r2SCAN meta-GGA gives amorphous InGaZnO4 with one added Ag atom (charge +2, mean over cells) (remark: a learned potential made the glass) a Bader net charge q_B of Ag at the top of the migration barrier of 0.77 e, a M_tot (migration transition state) of 1 μ_B, a d_NN(Ag) at the migration transition state of 2.08 Å and a saddle-point strain energy of the amorphous network during migration of 2.86 eV.